- AgMnS4Ta [Imma]: DFT (r2SCAN) EFG tensor eigenvalue V_zz for Ag 2.35 ×10²¹ V/m², EFG asymmetry parameter η at the Ag site 0.51, EFG tensor eigenvalue V_zz for Mn 4.14 ×10²¹ V/m², EFG asymmetry parameter η at the Mn site 0.50, Mn NQCC (absolute value) 33.0 MHz, highest NQR transition frequency for Mn 9.49 MHz
- C20H20Cl4CuN14 [P-1]: hybrid DFT (HSE06) largest absolute integrated magnetization in any Cu atomic sphere 0.67 μB
- Cl4InV [C2/c]: r²SCAN+U+rVV10 total magnetic moment per atom 0.33 Bohr magnetons per atom
- CuHf2Zr [P4/mmm]: DFT (r2SCAN) elastic shear modulus 51.8 GPa, Young's modulus 135 GPa, Poisson's ratio 0.30, mass per unit volume 10.8 g/cc, bulk modulus 115 GPa, universal anisotropy index A^U 0.33